Computed values

## Ba2ZnSi (space group R3m)
LDA results
electronic density of states near the Fermi level (within about 0.2 eV): 0.697 states/eV per atom
⟨v_F⟩: 2.840 10⁵ m/s

## In4BSb5 (space group R3m)
rMS-RPBEl results
electronic density of states near the Fermi level (within about 0.2 eV): 0.083 states/eV per atom

## CuAl2-type iron digermanide, +0.8% biaxial strain parallel to (110)
LDA results
electronic density of states near the Fermi level (within about 0.2 eV): 0.558 states/eV per atom
electron spin polarization in an energy window around E_F: -22.36 %
maximum local spin moment: 1.214 Bohr magnetons
experiment: unstrained FeGe2 (I4/mcm): ordered moment = 1 μB (for Fe, 4.2 K, approximate)

## YPtAuAg (space group I-4m2)
r2SCAN+rVV10 results
electronic density of states near the Fermi level (within about 0.2 eV): 0.413 states/eV per atom
⟨v_F⟩: 5.399 10⁵ m/s

## Ti3Pt4 (space group I4/mmm), -1.6% axial strain in the [100] direction
r2SCAN+SOC results
electronic density of states near the Fermi level (within about 0.2 eV): 0.721 states/eV per atom

## LaNi2As2 (space group P-3m1), constrained to the SrNi2As2 lattice
PBEsol results
electronic density of states near the Fermi level (within about 0.2 eV): 0.669 states/eV per atom
isotropically averaged Drude plasma energy: 4.030 eV
ħω_p,ab: 4.058 eV
c-axis Drude plasma frequency: 3.975 eV
direction-averaged resistivity scaling figure of merit (ρ_0λ): 14.01 10⁻¹⁶ Ω m²
product of resistivity and electron mean free path in the ab plane: 13.44 10⁻¹⁶ Ω m²

## Hf2GaSb3 (space group P-4m2), constrained to the Hf2SnSb3 lattice
PBEsol results
electronic density of states near the Fermi level (within about 0.2 eV): 0.453 states/eV per atom
isotropically averaged Drude plasma energy: 3.630 eV
ħω_p,ab: 4.129 eV
direction-averaged resistivity scaling figure of merit (ρ_0λ): 20.77 10⁻¹⁶ Ω m²
product of resistivity and electron mean free path in the ab plane: 16.26 10⁻¹⁶ Ω m²

## Mg2AuAg (space group P4/mmm)
r²SCAN results
electronic density of states near the Fermi level (within about 0.2 eV): 0.267 states/eV per atom
⟨v_F⟩: 12.42 10⁵ m/s
isotropically averaged Drude plasma energy: 8.335 eV
c-axis Drude plasma frequency: 8.309 eV
direction-averaged resistivity scaling figure of merit (ρ_0λ): 9.544 10⁻¹⁶ Ω m²
product of resistivity and electron mean free path in the ab plane: 9.619 10⁻¹⁶ Ω m²

## Cd2La3In (space group P4/mmm)
LDA results
remark: doubtful: the average over energy may be far from the value at the Fermi level itself, and can even change the other way
electronic density of states near the Fermi level (within about 0.2 eV): 1.339 states/eV per atom

## Ni3AgN (space group Pm-3m), -1.5% biaxial strain in the (001) plane
r²SCAN results
electronic density of states near the Fermi level (within about 0.2 eV): 0.695 states/eV per atom
electron spin polarization in an energy window around E_F: -49.04 %
maximum local spin moment: 0.364 Bohr magnetons
ΔE vs. the undeformed cell: 5.611 meV per atom
average in-plane stress (tensile positive): -5.668 GPa

## Nb2Pb (space group I4/mmm)
r2SCAN-L results
electronic density of states near the Fermi level (within about 0.2 eV): 0.451 states/eV per atom
⟨v_F⟩: 4.238 10⁵ m/s

## Hf3NbC2N2 (space group Pmm2)
PBEsol results
electronic density of states near the Fermi level (within about 0.2 eV): 0.249 states/eV per atom
G_H: 187.8 GPa
polycrystalline Young's modulus (Hill): 459.3 GPa
polycrystalline Poisson's ratio ν (Hill average): 0.223
polycrystalline longitudinal sound velocity: 6.566 km/s
S-wave velocity of the polycrystalline material: 3.921 km/s

## LaRhP (space group I41md), -0.8% axial strain in the [110] direction
r²SCAN results
electronic density of states near the Fermi level (within about 0.2 eV): 0.517 states/eV per atom
ΔE vs. the undeformed cell: 0.431 meV per atom
uniaxial tensile stress (negative in compression): -0.920 GPa

## ZrInSb2 (space group Amm2)
SCAN results
electronic density of states near the Fermi level (within about 0.2 eV): 0.302 states/eV per atom
⟨v_F⟩: 7.276 10⁵ m/s

## WRuCo2 (space group P4/mmm)
PBEsol results
electronic density of states near the Fermi level (within about 0.2 eV): 0.824 states/eV per atom
⟨v_F⟩: 3.137 10⁵ m/s
G_H: 176.1 GPa
polycrystalline Young's modulus (Hill): 445.7 GPa
second-order elastic constant C11: 479.4 GPa
second-order elastic constant C12: 273.9 GPa

## Mo2AlRh (space group Cmmm), constrained to the Mo2IrRh lattice
LDA results
electronic density of states near the Fermi level (within about 0.2 eV): 0.765 states/eV per atom
⟨v_F⟩: 3.722 10⁵ m/s